Simulation summary

| crystal | system | functional | remark | result |
|---|---|---|---|---|
| otherwise clean Si0.5Ge0.5(001)-(2×1) coherently strained to Si (−2.0% strain) | reaction SiHCl2* → SiCl2* + H* (decomposition of an adsorbed fragment; the group's H moves to a surface Si atom that is three or more bonds from its site, and its Si atom bonds to a surface Ge atom that is two bonds from its site) at the two atoms of one dimer (Si-SiHCl2 and Si-H), 2.36 nm² simulation cell | transition-state theory on r2SCAN+rVV10 | this method missed its lab check on barriers; a lower path may exist; one random arrangement of the alloy; the reference surface relaxed to a lower form | log10(k/s⁻¹) at 400 °C -0.4; log10(k/s⁻¹) at 600 °C 2.6; log10(k/s⁻¹) at 800 °C 4.5; log10(k/s⁻¹) at 1000 °C 5.8 |
| amorphous InGaZnO4 of low density (5.53 g/cm³) | Zn atom (bonded to 4 O; 3.16 Å from the defect) at interstitial H (charge -1; as a hydroxyl; nearest metals Zn at 2.5 Å, Zn at 2.5 Å, Zn at 2.7 Å, Zn at 3.2 Å and Zn at 3.6 Å) | LAK on r2SCAN geometries | such values missed their lab check; a learned potential made the glass; it may ionize in a larger cell; metals trap two of the electrons, and in HSE06 such forms are almost never as stable as charge +1; includes a lasting rearrangement of the glass | QCC C_Q for Zn-67 -29.3 MHz |
| amorphous SiO2 surface with an OH density of 4.1 nm⁻² | reaction Mo(MeCp)(CO)2(NO) → Mo(MeCp)(CO)(NO)* + CO (Mo(MeCp)(CO)2(NO) = dicarbonyl(methylcyclopentadienyl)(nitrosyl)molybdenum), in-plane cell area 1.45 nm², pressure of the gas 10 Pa | transition-state theory on ωB97M-V//r2SCAN+rVV10 | r2SCAN+rVV10 missed its lab check on sticking probabilities; a lower path may exist; one patch of a glass that a learned potential made; the slab has a lower form; with estimated vibrations | decadic logarithm of the rate coefficient in s⁻¹ for reaction out of the adsorbed state at 250 °C -4.0 |
| the gas-phase dissociative ionization e⁻ + RuCl2(CO)3 → RuCl(CO)3 + Cl⁺ + 2 e⁻ | - | PBE0-D3(BJ)//ωB97X-D3(BJ) | not checked against measurements | 0 K thermochemical threshold energy 15.95 eV |
| CH3CH(CH3)O adsorbed on the Cu (111) facet | - | rev-vdW-DF2 | - | q_Bader(ads) -0.55 e; Δφ on adsorption at 0.9 nm² per adsorbate -0.67 eV; highest harmonic wavenumber of the adsorbate 3011 cm⁻¹ |
| shorted metal-ferroelectric-metal structure of Pca2_1 HfO2(001) with C-terminated TaC(111) as top and bottom electrodes | 8 cation planes thick, rock-salt TaC strained to fit the film, single domain, polarization counted from cubic fluorite | r2SCAN+rVV10 | this method missed its lab check; an electrode reconstructed; an interface reacted; includes any change in the interface's bonding | change in electron barrier height on polarisation reversal (pointing away from the electrode minus towards it) -0.44 eV; Φn(P away from electrode) − Φn(P toward electrode), scaled to a thick film -0.37 eV; effective screening length λ_eff -0.030 Å |
| Ar–Xe pair (neutral atoms, isolated) | lowest state found, head-on (180° c.m. scattering), c.m. energies | scalar-relativistic LDA | the same calculation in r2SCAN missed its lab check on noble gases' repulsion below 80 eV | minimum interatomic separation R_min in a collision at 1 eV 2.619 Å; minimum interatomic separation R_min in a collision at 3 eV 2.308 Å; minimum interatomic separation R_min in a collision at 10 eV 1.923 Å; minimum interatomic separation R_min in a collision at 30 eV 1.544 Å; minimum interatomic separation R_min in a collision at 100 eV 1.177 Å; minimum interatomic separation R_min in a collision at 300 eV 0.868 Å |
| wz-Al0.75Sc0.25N with Ti and compensating vacancies on 18.8% and 6.25% of the cation lattice sites, respectively | 0 GPa, Al24Sc12Ti9N48 quasirandom supercell, single configuration | r2SCAN+rVV10 | - | static dielectric tensor component ε11 = ε22 at constant strain (3 ∥ c) 11.24; ε33^S (static) 21.51 |
| freestanding (001)-oriented Hf0.5Zr0.5O2 thin film 6 cation layers thick, cut from the ferroelectric orthorhombic Pca2_1 phase | polar axis c, Hf and Zr in alternate planes, at +3% biaxial strain, with 1 × (OH⁻ added on the positive face and H⁺ added on the negative face) per 28 Å² cell | PBEsol on r2SCAN+rVV10 geometries | not checked against measurements; includes the effect of the field from its faces' net charge | excess energy per surface area (mean of both faces, relative to the equally strained crystal and free H2O at 0 K) 1.149 J/m²; energy relative to the bulk monoclinic (P21/c) phase without strain and free H2O at 0 K 474.2 meV per cation |
| cerium-doped ZrO2 in the polar Pca2_1 phase, Ce on 6.25% of cation sites | unstressed, one Zr30Ce2O64 special quasi-random structure, single-domain, long axis labelled 1, positive 3 along the polarization relative to the fluorite parent phase | LDA | not checked against measurements | elastic modulus C44 84 GPa; elastic modulus C55 88 GPa; elastic modulus C66 123 GPa |
| non-crystalline SiC hydrogenated to 42 at.% H (cell formula Si40C44H60) | reaction Si-CH3 + NH3 → Si-NH2 + CH4 of one molecule with one Si-CH3 bond, at one 1.86 Å bond picked for a low product, with the attacked Si bonded to 4 C, and the leaving C to 3 H and 1 Si at angles of 107°, 113° and 114° to the bond | r2SCAN on r2SCAN+rVV10 geometries | barely checked against measurements; the glass is a bond-switching model; probably about 0.2 eV too low, to judge by coupled cluster on molecules | TS energy (relative to the isolated molecule and bare glass) 3.21 eV; barrier height from the molecule's lowest-energy configuration adjacent to the bond 2.57 eV |
| clean Si-Co-Si trilayer-terminated CoSi2(111) | C atom (bonded to 3 H and N; one of 8 alike) of intact adsorbed Hf(NMe2)4, surface concentration Γ = 0.91 nm⁻² | RPBE ΔSCF on r2SCAN+rVV10 geometries | not checked against measurements | vacuum-referenced C 1s binding-energy shift (work function of the adsorbate-free surface added) vs. C bonded to 3 H and N in gas-phase tetrakis(dimethylamino)hafnium -0.43 eV |